Calculated properties

At the DD-PBE0 on HSE06 geometries level, the Ge_Si–O_i pair in α-quartz silicon(IV) oxide (charge -1, spin 1/2, about C1 symmetry, nucleus: O with 1 Si at 1.79 Å, 1 Ge at 1.81 Å and 1 O at 2.04 Å, part of the defect, 2.04 Å from the atom with the most spin) shows a ¹⁷O hyperfine coupling (A_xx + A_yy + A_zz)/3 of -12.1 MHz, a ¹⁷O dipolar hyperfine coupling T (A∥ = a_iso + 2T) of -83.0 MHz, a ¹⁷O C_Q of 7.45 MHz and a N↑ − N↓ in the atom's Voronoi cell of 0.476 electrons.
At the hybrid DFT (HSE06) level, a vacancy of O in monoclinic HfO2 [P21/c] (charge +1, spin 1/2, on the O site with 3 Hf at a mean 2.08 Å, about C1 symmetry, nucleus: O with 4 Hf at 2.11 to 2.31 Å, 4.41 Å from the atom with the most spin) shows a ¹⁷O hyperfine coupling (A_xx + A_yy + A_zz)/3 of -13.0 MHz, a ¹⁷O dipolar hyperfine coupling T (A∥ = a_iso + 2T) of -4.32 MHz, a ¹⁷O C_Q of -0.72 MHz, an asymmetry parameter of the electric-field-gradient (EFG) tensor of 0.88, a N↑ − N↓ in the atom's Voronoi cell of 0.067 electrons and a s-orbital spin population in the atom's PAW sphere of 0.001 electrons.